crystal  space group  system  functional  remark  result
FeCo<sub>3</sub>B<sub>4</sub>  Pm, monoclinic  -  PBEsol  -  mean density of states in a window of roughly ±0.4 eV centred on E<sub>F</sub> 0.658 states/eV per atom; near-E<sub>F</sub> spin polarization -27.13 %; maximum local spin moment 0.838 μ_B
Nb<sub>8</sub>NiPt<sub>3</sub>  C2/m, monoclinic  -  PBEsol  -  mean density of states in a window of roughly ±0.4 eV centred on E<sub>F</sub> 0.785 states/eV per atom; VRH shear modulus G 72.66 GPa; Young's modulus (Voigt–Reuss–Hill average) 196.3 GPa; Γ-point frequency of the computational cell's topmost phonon branch 260.2 1/cm; alloy formation enthalpy from the Fmmm parent compounds Nb<sub>2</sub>Pt and Nb<sub>2</sub>Ni -1.781 meV per atom; Poisson's ratio (Hill) 0.351
SrMgIrGe<sub>2</sub>  I-4m2, tetragonal  silicon atom occupying a germanium lattice site (Si<sub>Ge</sub>), sublattice concentration 1/10  r2SCAN+SOC  -  mean density of states in a window of roughly ±0.4 eV centred on E<sub>F</sub> 0.513 states/eV per atom
AuAg7  Fm-3m  -  LDA  -  mean density of states in a window of roughly ±0.4 eV centred on E<sub>F</sub> 0.273 states/eV per atom
Sr<sub>2</sub>IrRh<sub>4</sub>Sb<sub>3</sub>  P-4m2, tetragonal  neutral antimony monovacancy (V<sub>Sb</sub>) (5-fold site), simulation box of 30 atoms  HISS  -  mean density of states in a window of roughly ±0.4 eV centred on E<sub>F</sub> 0.434 states/eV per atom
YScRuAg  P4mm, tetragonal  neutral yttrium interstitial (Y<sub>i</sub>), simulation box of 32 atoms  HSEsol  -  mean density of states in a window of roughly ±0.4 eV centred on E<sub>F</sub> 0.442 states/eV per atom
ScRu<sub>2</sub>RhGa<sub>4</sub>  R-3m, rhombohedral  germanium atom occupying a gallium lattice site (Ge<sub>Ga</sub>) (next to 6 Ga, 3 Rh, 4 Ru and 1 Sc), sublattice concentration 1/16  WC  -  mean density of states in a window of roughly ±0.4 eV centred on E<sub>F</sub> 0.354 states/eV per atom
Pt8In2P  Cmmm  -  r2SCAN  -  mean density of states in a window of roughly ±0.4 eV centred on E<sub>F</sub> 0.441 states/eV per atom
1T-TaS2  P-3m1  In substituting for Ta, 1 in 9  PBEsol  -  mean density of states in a window of roughly ±0.4 eV centred on E<sub>F</sub> 0.432 states/eV per atom
Ba<sub>3</sub>ScTi<sub>2</sub>O<sub>9</sub>  P-3m1, trigonal  neutral titanium monovacancy (V<sub>Ti</sub>), simulation box of 30 atoms  r2SCAN  -  mean density of states in a window of roughly ±0.4 eV centred on E<sub>F</sub> 0.111 states/eV per atom; near-E<sub>F</sub> spin polarization -41.95 %; total spin moment m<sub>s</sub> of the cell 6 μ_B; maximum local spin moment 0.959 μ_B
Hf4InGaN2  P-6m2  S substituting for N, 1 in 8  r2SCAN  -  mean density of states in a window of roughly ±0.4 eV centred on E<sub>F</sub> 0.326 states/eV per atom
Ti<sub>10</sub>Ga<sub>6</sub>C  P-31m, trigonal  -  r2SCAN  -  mean density of states in a window of roughly ±0.4 eV centred on E<sub>F</sub> 0.843 states/eV per atom
Mn<sub>3</sub>Fe<sub>3</sub>PtNi  P4mm, tetragonal  -  PBEsol  doubtful  mean density of states in a window of roughly ±0.4 eV centred on E<sub>F</sub> 1.234 states/eV per atom; near-E<sub>F</sub> spin polarization -1.31 %; maximum local spin moment 2.086 μ_B
Ca<sub>5</sub>Ge<sub>3</sub>H  Fmmm, orthorhombic  -  HISS  -  mean density of states in a window of roughly ±0.4 eV centred on E<sub>F</sub> 0.404 states/eV per atom
Nb<sub>2</sub>W<sub>2</sub>S<sub>7</sub>Se  P1, triclinic  neutral selenium on the tungsten site (Se<sub>W</sub>) (next to 5 S and 1 Se), simulation box of 24 atoms  r2SCAN+D3(BJ)  -  mean density of states in a window of roughly ±0.4 eV centred on E<sub>F</sub> 0.320 states/eV per atom
ordered Zr<sub>0.5</sub>Ti<sub>0.5</sub>Se<sub>2</sub>  P2/m, monoclinic  bismuth atom occupying a selenium lattice site (Bi<sub>Se</sub>) (next to 2 Ti and 1 Zr), sublattice concentration 1/16  LDA  -  mean density of states in a window of roughly ±0.4 eV centred on E<sub>F</sub> 0.397 states/eV per atom
SrZnGa  P6<sub>3</sub>/mmc, hexagonal  nickel atom occupying a zinc lattice site (Ni<sub>Zn</sub>), sublattice concentration 1/8  r2SCAN  doubtful: it relaxed to a cell whose proportions differ from the given one's by over 8%  mean density of states in a window of roughly ±0.4 eV centred on E<sub>F</sub> 0.695 states/eV per atom
Mo<sub>5</sub>Sn  Cmmm, orthorhombic  -  PBEsol  -  mean density of states in a window of roughly ±0.4 eV centred on E<sub>F</sub> 0.845 states/eV per atom
Mg9Zr3Zn2Cu22  P31m  far pair  r2SCAN  -  mean density of states in a window of roughly ±0.4 eV centred on E<sub>F</sub> 0.391 states/eV per atom; E<sub>int</sub> of the pair (< 0 for attraction) 0.002 eV
IrO2  Pa-3  -  OFR2  -  mean density of states in a window of roughly ±0.4 eV centred on E<sub>F</sub> 0.625 states/eV per atom
Zr<sub>2</sub>Fe<sub>3</sub>Ge  P6<sub>3</sub>/mmc, hexagonal  silicon atom occupying a germanium lattice site (Si<sub>Ge</sub>), sublattice concentration 1/6  PBEsol  -  mean density of states in a window of roughly ±0.4 eV centred on E<sub>F</sub> 0.679 states/eV per atom; near-E<sub>F</sub> spin polarization -11.19 %; total spin moment m<sub>s</sub> of the cell 23.5 μ_B; maximum local spin moment 1.610 μ_B
Mg<sub>4</sub>GaSn<sub>3</sub>  P4/mmm, tetragonal  -  r2SCAN  doubtful  mean density of states in a window of roughly ±0.4 eV centred on E<sub>F</sub> 0.413 states/eV per atom
HfFe<sub>6</sub>Ga<sub>6</sub>  Immm, orthorhombic  -  AM05  -  mean density of states in a window of roughly ±0.4 eV centred on E<sub>F</sub> 0.635 states/eV per atom; near-E<sub>F</sub> spin polarization -27.99 %; maximum local spin moment 1.869 μ_B
Rh<sub>5</sub>Al  Cmmm, orthorhombic  lead atom occupying an aluminum lattice site (Pb<sub>Al</sub>), sublattice concentration 1/6  vdW-DF3-opt1  -  mean density of states in a window of roughly ±0.4 eV centred on E<sub>F</sub> 1.163 states/eV per atom